When the gas-phase oxidative addition Ru(C2H5)Cp(CO) + PH3 → RuH(C2H5)(PH2)Cp(CO) is calculated with ωB97M-V//ωB97X-D3(BJ) (remark: this method missed its lab check on transition metals' reaction enthalpies), the ΔH of reaction at 298 K is -35.4 kJ mol⁻¹, the reaction Gibbs free energy (T = 100 °C, p = 1 bar) is 23.8 kJ mol⁻¹, the reaction Gibbs free energy (T = 200 °C, p = 1 bar) is 39.6 kJ mol⁻¹, the reaction Gibbs free energy (T = 300 °C, p = 1 bar) is 55.2 kJ mol⁻¹ and the reaction Gibbs free energy (T = 400 °C, p = 1 bar) is 70.7 kJ mol⁻¹.